compound  case  method  remark  electron injection barrier at the electrode from which the polarization points away [eV]  n-type SBH (polarization into the interface) [eV]  hole SBH at the interface on the tail side of the polarization vector [eV]  Schottky barrier for holes Φ<sub>Bp</sub> (P toward the contact) [eV]
shorted FeCAP made of (001)-oriented Pca21 Hf<sub>0.5</sub>Zr<sub>0.5</sub>O<sub>2</sub> and Mo(110) electrodes  8 cation planes thick, ordered alloy, bcc Mo strained to fit the film, abrupt single-domain model, polarization counted from cubic fluorite, with Ru in place of the metal of the electrode's first plane at its top interface, polarized toward the top interface  r2SCAN+rVV10  the same calculation in HSE06 missed its lab check; an electrode reconstructed  1.73  2.59  2.90  2.04